Relaxed structures from a DFT study of ZnEt2 adsorbed on AlN(0001), with three F for every four top Al atoms

They can include metastable forms and reference structures, such as a clean host or a free molecule. Learned potentials proposed many of the starting structures, and made any amorphous part.

A slab (Al48C4F9H19N48Zn), relaxed in r2SCAN+rVV10 with the first 57 atoms held:
129
Lattice="10.7517 0 0 -5.3759 9.3113 0 0 0 35" pbc="T T F"
H 1.787 0.009 5
H -0.885 1.552 5
H 1.787 3.095 5
H 7.163 3.113 5
H 4.49 4.655 5
H 1.787 6.216 5
H 7.163 6.198 5
H -0.885 7.759 5
H 1.787 9.302 5
N 7.169 0.002 6.022
N 4.48 1.552 6.022
N 9.854 1.552 6.023
N 1.793 3.105 6.023
N 7.169 3.102 6.022
N -0.896 4.656 6.022
N 4.478 4.656 6.023
N -3.583 6.209 6.022
N 1.793 6.206 6.023
N -0.898 7.759 6.023
N 4.48 7.759 6.022
N -3.583 9.309 6.023
Al 3.621 0.064 6.586
Al 0.896 1.552 6.617
Al 6.199 1.552 6.586
Al 3.621 3.04 6.586
Al -1.755 3.167 6.586
Al 0.823 4.655 6.586
Al 6.272 4.656 6.617
Al -1.755 6.144 6.586
Al 3.621 6.271 6.586
Al 0.896 7.759 6.617
Al 6.199 7.759 6.586
Al 3.621 9.248 6.586
N 3.584 0 8.481
N 8.96 0 8.481
N 0.896 1.552 8.481
N 6.272 1.552 8.481
N -1.792 3.104 8.481
N 3.584 3.104 8.481
N 0.896 4.656 8.481
N 6.272 4.656 8.481
N -1.792 6.207 8.481
N 3.584 6.207 8.481
N -4.48 7.759 8.481
N 0.896 7.759 8.481
Al 1.792 0 9.069
Al 7.168 0 9.069
Al -0.896 1.552 9.069
Al 4.48 1.552 9.069
Al 1.792 3.104 9.069
Al 7.168 3.104 9.069
Al -0.896 4.656 9.069
Al 4.48 4.656 9.069
Al -3.584 6.207 9.069
Al 1.792 6.207 9.069
Al -0.896 7.759 9.069
Al 4.48 7.759 9.069
N 1.796 0.005 10.943
N -0.887 1.549 10.949
N -3.585 6.211 10.944
N 4.472 7.751 10.943
N 1.787 9.306 10.948
N 4.478 1.554 10.954
N 1.792 3.107 10.952
N 7.17 3.108 10.952
N -0.896 4.655 10.954
N 4.479 4.655 10.952
N 1.785 6.207 10.962
N -0.886 7.758 10.953
Al 6.269 1.546 11.55
Al -1.783 3.1 11.542
Al 6.268 4.667 11.549
Al 0.909 1.552 11.564
Al 3.582 3.105 11.578
Al 0.894 4.654 11.576
Al -1.792 6.214 11.562
Al 3.578 6.206 11.586
Al 0.9 7.76 11.601
Al 6.263 7.769 11.554
Al -1.788 9.307 11.576
Al 3.582 9.301 11.556
N 0.912 1.554 13.438
N 6.284 1.57 13.432
N 8.961 3.088 13.444
N 6.284 4.662 13.428
N -1.801 6.205 13.441
N 6.255 7.778 13.416
N 3.588 9.306 13.421
N 3.578 3.104 13.467
N 0.869 4.638 13.477
N 3.573 6.193 13.468
N 0.912 7.772 13.489
N -1.779 9.304 13.452
Al 7.167 3.113 13.906
Al 9.874 1.502 13.996
Al -0.938 4.667 14.029
Al -3.609 6.255 14.028
Al 7.191 0.017 14.09
Al 4.496 1.541 14.064
Al 1.804 3.085 14.071
Al 4.49 4.659 14.074
Al 1.788 6.209 14.108
Al -0.89 7.761 14.096
Al 4.475 7.756 14.083
Al -3.576 9.294 14.063
F 1.793 0.07 15.722
F 7.302 0.304 15.723
F -0.747 1.65 15.705
F 4.614 1.557 15.724
F 4.667 4.558 15.728
F 7.094 6.283 15.69
F -0.906 7.559 15.745
F 4.399 7.809 15.731
H 7.058 4.119 15.788
F 1.632 5.973 15.759
H 2.617 2.126 15.852
H 8.025 2.539 16.013
H -1.781 5.501 15.988
Zn 0.17 3.473 16.123
C 2.061 2.982 16.249
C -1.555 4.446 16.202
C 7.904 3.599 16.277
H 2.74 3.83 16.339
H -1.207 4.645 17.236
H 7.504 3.552 17.293
H 1.112 1.539 17.63
C 1.698 2.457 17.679
H 2.63 2.228 18.197
H 1.184 3.201 18.303

A slab (Al48C4F9H19N48Zn), relaxed in r2SCAN+rVV10 with the first 57 atoms held:
129
Lattice="10.7517 0 0 -5.3759 9.3113 0 0 0 35" pbc="T T F"
H 1.787 0.009 5
H -0.885 1.552 5
H 1.787 3.095 5
H 7.163 3.113 5
H 4.49 4.655 5
H 1.787 6.216 5
H 7.163 6.198 5
H -0.885 7.759 5
H 1.787 9.302 5
N 7.169 0.002 6.022
N 4.48 1.552 6.022
N 9.854 1.552 6.023
N 1.793 3.105 6.023
N 7.169 3.102 6.022
N -0.896 4.656 6.022
N 4.478 4.656 6.023
N -3.583 6.209 6.022
N 1.793 6.206 6.023
N -0.898 7.759 6.023
N 4.48 7.759 6.022
N -3.583 9.309 6.023
Al 3.621 0.064 6.586
Al 0.896 1.552 6.617
Al 6.199 1.552 6.586
Al 3.621 3.04 6.586
Al -1.755 3.167 6.586
Al 0.823 4.655 6.586
Al 6.272 4.656 6.617
Al -1.755 6.144 6.586
Al 3.621 6.271 6.586
Al 0.896 7.759 6.617
Al 6.199 7.759 6.586
Al 3.621 9.248 6.586
N 3.584 0 8.481
N 8.96 0 8.481
N 0.896 1.552 8.481
N 6.272 1.552 8.481
N -1.792 3.104 8.481
N 3.584 3.104 8.481
N 0.896 4.656 8.481
N 6.272 4.656 8.481
N -1.792 6.207 8.481
N 3.584 6.207 8.481
N -4.48 7.759 8.481
N 0.896 7.759 8.481
Al 1.792 0 9.069
Al 7.168 0 9.069
Al -0.896 1.552 9.069
Al 4.48 1.552 9.069
Al 1.792 3.104 9.069
Al 7.168 3.104 9.069
Al -0.896 4.656 9.069
Al 4.48 4.656 9.069
Al -3.584 6.207 9.069
Al 1.792 6.207 9.069
Al -0.896 7.759 9.069
Al 4.48 7.759 9.069
N 7.163 0 10.946
N 4.484 1.557 10.944
N 4.486 4.659 10.949
N 7.17 6.192 10.949
N -0.891 7.754 10.942
N 4.479 7.761 10.941
N 1.786 0.002 10.966
N 9.85 1.56 10.954
N 1.787 3.105 10.95
N 7.169 3.107 10.954
N -0.891 4.652 10.959
N 1.792 6.207 10.952
Al 3.607 0.001 11.524
Al 0.881 1.571 11.547
Al 6.261 7.73 11.536
Al 6.276 1.556 11.575
Al 3.585 3.11 11.566
Al 8.952 3.114 11.584
Al 6.27 4.645 11.593
Al 0.899 4.661 11.589
Al -1.787 6.202 11.57
Al 3.586 6.211 11.573
Al 0.9 7.759 11.576
Al 3.578 9.308 11.563
N 3.579 0.001 13.408
N 8.957 -0.001 13.43
N 0.883 1.54 13.448
N 3.577 3.109 13.43
N -1.779 6.205 13.446
N 3.601 6.231 13.441
N -4.466 7.737 13.425
N 0.89 7.767 13.441
N 6.261 1.559 13.452
N -1.793 3.113 13.489
N 6.271 4.643 13.476
N 0.908 4.655 13.482
Al -3.583 9.295 13.755
Al 9.843 1.52 14.039
Al 4.458 1.559 14.05
Al 1.815 3.099 14.087
Al 7.129 3.092 14.121
Al -0.869 4.692 14.081
Al 4.459 4.668 14.074
Al -3.571 6.193 14.072
Al 1.821 6.236 14.078
Al -0.892 7.774 14.057
Al 4.483 7.771 14.089
Al 1.786 9.308 14.067
F 7.216 0.116 15.72
F 4.369 1.471 15.706
F -0.98 1.706 15.746
F 1.742 2.911 15.735
F 4.416 4.668 15.728
H -0.405 5.816 15.743
F -3.489 6.166 15.735
F 1.857 6.314 15.732
F -1.001 7.813 15.713
F 4.721 8.015 15.711
H 6.062 2.44 15.946
Zn -1.948 3.472 16.13
C 6.866 3.103 16.283
C -0.563 4.863 16.27
H 0.417 4.402 16.376
H 6.402 4.068 16.487
H 7.595 1.387 17.467
C 7.3 2.42 17.627
C -1.044 5.406 17.649
H -2.031 5.861 17.587
H -0.338 6.173 17.969
H 8.11 2.938 18.17
H 6.451 2.45 18.311
H -1.044 4.624 18.412

A slab (Al48C4F9H19N48Zn), relaxed in r2SCAN+rVV10 with the first 57 atoms held:
129
Lattice="10.7517 0 0 -5.3759 9.3113 0 0 0 35" pbc="T T F"
H 1.787 0.009 5
H -0.885 1.552 5
H 1.787 3.095 5
H 7.163 3.113 5
H 4.49 4.655 5
H 1.787 6.216 5
H 7.163 6.198 5
H -0.885 7.759 5
H 1.787 9.302 5
N 7.169 0.002 6.022
N 4.48 1.552 6.022
N 9.854 1.552 6.023
N 1.793 3.105 6.023
N 7.169 3.102 6.022
N -0.896 4.656 6.022
N 4.478 4.656 6.023
N -3.583 6.209 6.022
N 1.793 6.206 6.023
N -0.898 7.759 6.023
N 4.48 7.759 6.022
N -3.583 9.309 6.023
Al 3.621 0.064 6.586
Al 0.896 1.552 6.617
Al 6.199 1.552 6.586
Al 3.621 3.04 6.586
Al -1.755 3.167 6.586
Al 0.823 4.655 6.586
Al 6.272 4.656 6.617
Al -1.755 6.144 6.586
Al 3.621 6.271 6.586
Al 0.896 7.759 6.617
Al 6.199 7.759 6.586
Al 3.621 9.248 6.586
N 3.584 0 8.481
N 8.96 0 8.481
N 0.896 1.552 8.481
N 6.272 1.552 8.481
N -1.792 3.104 8.481
N 3.584 3.104 8.481
N 0.896 4.656 8.481
N 6.272 4.656 8.481
N -1.792 6.207 8.481
N 3.584 6.207 8.481
N -4.48 7.759 8.481
N 0.896 7.759 8.481
Al 1.792 0 9.069
Al 7.168 0 9.069
Al -0.896 1.552 9.069
Al 4.48 1.552 9.069
Al 1.792 3.104 9.069
Al 7.168 3.104 9.069
Al -0.896 4.656 9.069
Al 4.48 4.656 9.069
Al -3.584 6.207 9.069
Al 1.792 6.207 9.069
Al -0.896 7.759 9.069
Al 4.48 7.759 9.069
N 1.788 0.015 10.942
N 7.157 3.103 10.935
N 4.476 4.646 10.946
N -3.571 6.241 10.922
N -0.877 7.766 10.948
N 4.477 1.55 10.957
N 9.836 1.554 10.955
N 1.794 3.099 10.957
N -0.897 4.644 10.957
N 1.8 6.2 10.97
N 4.481 7.748 10.964
N 1.789 9.3 10.956
Al 6.287 4.688 11.475
Al -1.779 6.217 11.534
Al 0.876 1.549 11.56
Al 6.27 1.542 11.564
Al 3.585 3.092 11.571
Al 8.932 3.104 11.581
Al 0.895 4.648 11.573
Al 3.597 6.193 11.602
Al -4.475 7.786 11.581
Al 0.908 7.75 11.601
Al -1.799 9.308 11.576
Al 3.581 9.298 11.582
N 6.322 4.757 13.297
N 0.836 1.575 13.419
N 6.273 1.552 13.446
N -1.763 6.219 13.398
N -1.795 9.295 13.449
N 3.579 3.083 13.496
N 8.857 3.126 13.49
N 0.882 4.618 13.471
N 3.633 6.136 13.511
N 0.92 7.724 13.497
N -4.456 7.805 13.465
N 3.583 9.281 13.457
Al 1.768 3.062 13.983
Al 7.016 3.17 13.992
Al 4.609 4.579 14.006
Al -0.928 4.659 14.02
Al -3.548 6.259 13.964
Al -0.886 7.756 14.031
Al 4.5 1.497 14.101
Al 9.787 1.551 14.062
Al 1.824 6.158 14.12
Al 4.504 7.745 14.101
Al 1.805 9.303 14.104
Al 1.781 0.06 14.16
F 5.637 3.636 15.292
F 9.694 1.697 15.719
F -0.966 4.759 15.724
F -3.433 6.109 15.665
F -1.031 7.576 15.742
F 7.154 0.023 15.755
F 4.52 1.321 15.752
H 0.865 2.672 15.846
F 1.87 5.846 15.759
F 4.591 7.626 15.755
H 2.729 2.611 15.875
C 1.731 0.634 16.063
C 1.779 2.167 16.229
H 0.806 0.282 16.528
H 2.562 0.22 16.637
Zn -1.753 6.234 17.022
H 1.762 2.514 17.266
H 6.966 4.349 18.249
H 8.524 3.531 18.288
C 7.919 4.296 18.78
C -2.126 5.655 18.817
H -2.743 6.407 19.312
H -1.187 5.598 19.369
H 7.703 3.936 19.791

A slab (Al48C4F9H19N48Zn), relaxed in r2SCAN+rVV10 with the first 57 atoms held:
129
Lattice="10.7517 0 0 -5.3759 9.3113 0 0 0 35" pbc="T T F"
H 1.787 0.009 5
H -0.885 1.552 5
H 1.787 3.095 5
H 7.163 3.113 5
H 4.49 4.655 5
H 1.787 6.216 5
H 7.163 6.198 5
H -0.885 7.759 5
H 1.787 9.302 5
N 7.169 0.002 6.022
N 4.48 1.552 6.022
N 9.854 1.552 6.023
N 1.793 3.105 6.023
N 7.169 3.102 6.022
N -0.896 4.656 6.022
N 4.478 4.656 6.023
N -3.583 6.209 6.022
N 1.793 6.206 6.023
N -0.898 7.759 6.023
N 4.48 7.759 6.022
N -3.583 9.309 6.023
Al 3.621 0.064 6.586
Al 0.896 1.552 6.617
Al 6.199 1.552 6.586
Al 3.621 3.04 6.586
Al -1.755 3.167 6.586
Al 0.823 4.655 6.586
Al 6.272 4.656 6.617
Al -1.755 6.144 6.586
Al 3.621 6.271 6.586
Al 0.896 7.759 6.617
Al 6.199 7.759 6.586
Al 3.621 9.248 6.586
N 3.584 0 8.481
N 8.96 0 8.481
N 0.896 1.552 8.481
N 6.272 1.552 8.481
N -1.792 3.104 8.481
N 3.584 3.104 8.481
N 0.896 4.656 8.481
N 6.272 4.656 8.481
N -1.792 6.207 8.481
N 3.584 6.207 8.481
N -4.48 7.759 8.481
N 0.896 7.759 8.481
Al 1.792 0 9.069
Al 7.168 0 9.069
Al -0.896 1.552 9.069
Al 4.48 1.552 9.069
Al 1.792 3.104 9.069
Al 7.168 3.104 9.069
Al -0.896 4.656 9.069
Al 4.48 4.656 9.069
Al -3.584 6.207 9.069
Al 1.792 6.207 9.069
Al -0.896 7.759 9.069
Al 4.48 7.759 9.069
N -0.903 1.562 10.941
N 4.481 1.554 10.947
N 1.793 3.102 10.947
N 4.484 4.656 10.944
N 1.789 6.207 10.949
N 4.483 7.765 10.938
N 1.785 9.299 10.948
N 1.796 0.002 10.972
N 7.163 3.114 10.954
N -0.893 4.657 10.956
N 7.166 6.192 10.953
N -0.888 7.757 10.957
Al 0.876 1.571 11.542
Al 3.589 6.209 11.549
Al 6.265 7.734 11.536
Al 3.612 0.001 11.552
Al 8.958 0.006 11.555
Al 6.276 1.554 11.551
Al -1.798 3.115 11.583
Al 3.589 3.111 11.577
Al 0.898 4.652 11.57
Al 6.256 4.652 11.61
Al -1.793 6.204 11.586
Al 0.901 7.748 11.587
N 8.953 0.015 13.416
N 0.871 1.543 13.426
N 6.274 1.544 13.417
N 3.588 3.098 13.446
N 3.591 6.242 13.404
N -4.473 7.754 13.426
N 3.592 0.005 13.466
N -1.802 3.121 13.466
N 0.922 4.642 13.457
N 6.242 4.653 13.501
N -1.793 6.212 13.457
N 0.909 7.73 13.491
Al 1.784 0 13.757
Al 7.178 0.005 14.022
Al 4.497 1.573 14.043
Al 7.155 3.1 14.048
Al 1.836 6.179 13.999
Al 4.48 7.789 14.034
Al 9.829 1.556 14.092
Al 1.804 3.07 14.068
Al -0.888 4.664 14.091
Al 7.171 6.198 14.099
Al -0.896 7.738 14.117
Al 4.427 4.684 14.173
F 7.127 0.088 15.717
F 9.798 1.542 15.743
F 4.658 1.594 15.739
F 1.808 2.846 15.713
F -0.729 4.765 15.737
F 4.504 7.875 15.691
F 7.025 2.952 15.752
F -3.621 6.279 15.751
H 2.594 6.78 15.84
F -0.842 7.878 15.767
H 1.642 5.164 15.864
C 3.871 4.967 16.06
C 2.535 5.728 16.205
H 3.767 4.024 16.6
H 4.637 5.554 16.574
Zn 6.34 1.529 17.041
H 2.237 5.925 17.24
H 0.599 8.163 18.392
H 2.306 8.578 18.552
C 6.332 0.952 18.877
C 1.309 8.774 18.953
H 5.342 1.143 19.294
H 7.043 1.556 19.442
H 1.298 8.422 19.989

A slab (Al48F9H9N48), relaxed in r2SCAN+rVV10 with the first 57 atoms held:
114
Lattice="10.7517 0 0 -5.3759 9.3113 0 0 0 28" pbc="T T F"
H 1.787 0.009 5
H -0.885 1.552 5
H 1.787 3.095 5
H 7.163 3.113 5
H 4.49 4.655 5
H 1.787 6.216 5
H 7.163 6.198 5
H -0.885 7.759 5
H 1.787 9.302 5
N 7.169 0.002 6.022
N 4.48 1.552 6.022
N 9.854 1.552 6.023
N 1.793 3.105 6.023
N 7.169 3.102 6.022
N -0.896 4.656 6.022
N 4.478 4.656 6.023
N -3.583 6.209 6.022
N 1.793 6.206 6.023
N -0.898 7.759 6.023
N 4.48 7.759 6.022
N -3.583 9.309 6.023
Al 3.621 0.064 6.586
Al 0.896 1.552 6.617
Al 6.199 1.552 6.586
Al 3.621 3.04 6.586
Al -1.755 3.167 6.586
Al 0.823 4.655 6.586
Al 6.272 4.656 6.617
Al -1.755 6.144 6.586
Al 3.621 6.271 6.586
Al 0.896 7.759 6.617
Al 6.199 7.759 6.586
Al 3.621 9.248 6.586
N 3.584 0 8.481
N 8.96 0 8.481
N 0.896 1.552 8.481
N 6.272 1.552 8.481
N -1.792 3.104 8.481
N 3.584 3.104 8.481
N 0.896 4.656 8.481
N 6.272 4.656 8.481
N -1.792 6.207 8.481
N 3.584 6.207 8.481
N -4.48 7.759 8.481
N 0.896 7.759 8.481
Al 1.792 0 9.069
Al 7.168 0 9.069
Al -0.896 1.552 9.069
Al 4.48 1.552 9.069
Al 1.792 3.104 9.069
Al 7.168 3.104 9.069
Al -0.896 4.656 9.069
Al 4.48 4.656 9.069
Al -3.584 6.207 9.069
Al 1.792 6.207 9.069
Al -0.896 7.759 9.069
Al 4.48 7.759 9.069
N -0.887 1.546 10.924
N 4.45 1.556 10.94
N 7.148 3.106 10.912
N -0.89 4.66 10.917
N 7.187 0.002 10.957
N 1.779 3.107 10.976
N 4.475 4.655 10.962
N 1.787 6.226 10.973
N 7.176 6.189 10.963
N -0.867 7.776 10.954
N 4.498 7.753 10.976
N -3.591 9.286 10.961
Al 0.886 1.525 11.549
Al 6.25 1.557 11.503
Al 8.949 3.108 11.476
Al -1.761 6.211 11.541
Al 8.989 0.006 11.579
Al 3.579 3.108 11.578
Al 6.268 4.636 11.575
Al 0.87 4.682 11.572
Al 3.583 6.212 11.601
Al 6.289 7.724 11.627
Al 0.914 7.787 11.625
Al -1.797 9.306 11.581
N 6.204 1.57 13.342
N 8.908 3.106 13.29
N 0.877 1.518 13.428
N -1.699 6.205 13.389
N 9.032 0.048 13.475
N 3.527 3.108 13.501
N 6.268 4.581 13.463
N 0.839 4.678 13.475
N 3.578 6.209 13.479
N -1.806 9.306 13.454
N 6.332 7.65 13.564
N 0.955 7.856 13.557
Al 1.711 3.102 13.856
Al 7.239 0.17 13.994
Al 7.202 3.011 14.002
Al -3.446 6.041 14.02
Al 4.461 1.537 14.059
Al -0.906 1.69 14.062
Al -0.993 4.562 14.112
Al 4.476 4.661 14.106
Al 1.792 6.226 14.126
Al 4.494 7.749 14.123
Al -0.887 7.771 14.085
Al -3.577 9.282 14.11
F 7.832 1.652 15.23
F -0.355 3.01 15.28
F -2.555 4.801 15.263
F 1.687 0.243 15.742
F 4.762 1.519 15.692
F -1.118 7.576 15.719
F 4.669 4.672 15.752
F 1.671 6.018 15.766
F 4.32 7.923 15.763
